An O atom (bonded to 1 In and 2 Ga; 3.95 Å from the defect) at interstitial H (charge -1; as H on metal; nearest metals In at 1.8 Å, Zn at 2.7 Å, Zn at 2.7 Å, Ga at 2.9 Å and Ga at 3.3 Å) in amorphous InGaZnO4 of low density (5.24 g/cm³) was studied in HSE06 on r2SCAN geometries (remark: such values missed their lab check; a learned potential made the glass; usually not the lowest form at this charge), where its quadrupole coupling C_Q of ¹⁷O equals 5.69 MHz.
An O atom (bonded to 2 Ga and 2 Zn; 3.50 Å from the defect) at an O vacancy (charge +2; the missing O was bonded to 3 Ga; nearest metals Ga at 2.4 Å, Ga at 2.5 Å, Ga at 2.6 Å, Ga at 2.8 Å and Zn at 3.0 Å) in amorphous gallium zinc oxide with an atomic Ga:Zn ratio of 2:1 was studied in HSE06 on r2SCAN geometries (remark: such values missed their lab check; a learned potential made the glass; includes a lasting rearrangement of the glass), where its quadrupole coupling C_Q of ¹⁷O equals -3.25 MHz.